Computed values

1. MgCu4P2 (magnesium copper phosphide) (P42/mnm, #136), -2.4% biaxial (001) strain at constant perpendicular cell length: r²SCAN theoretical band gap 0.00 eV
2. HfGaSe (hafnium gallium selenide) (P4/nmm, #129): HSE theoretical band gap 0.00 eV
3. BaMg2As2 (I4/mmm), on the lattice of BaMg2P2: B1WC theoretical band gap 1.13 eV
4. Si2Se3 (R-3m, #166), same cell size and shape as Ge2Se3: r²SCAN+rVV10 theoretical band gap 0.00 eV
5. SnPb4Se2Te3 (R3m, #160): BLYP theoretical band gap 0.38 eV
6. Zr3SSeTe4 (P3m1, #156): rVV10 theoretical band gap 0.00 eV
7. IO2F (Cc, #9): QSGW theoretical band gap 5.02 eV
8. intermetallic NbRh3Ga2 (P4/mmm, #123): PBEsol+DMFT theoretical band gap 0.00 eV
9. Ag2ZnSiS4 (I-4, #82), +1.6% [110] uniaxial strain: HSE theoretical band gap 2.77 eV; vs lab value: unstrained Ag2ZnSiS4 (monoclinic, Pc): band gap = 3.28 eV (direct)
10. LaCuO2 (lanthanum copper oxide) (P63/mmc, #194), under biaxial strain of +1% in the (0001) plane: PBE0 theoretical band gap 4.60 eV
11. RbB3S5 (P1): r²SCAN theoretical band gap 2.84 eV
12. intermetallic Ca4AuCu (I422, #97), under biaxial strain of +1% in the (001) plane: GGA-PBEsol theoretical band gap 0.00 eV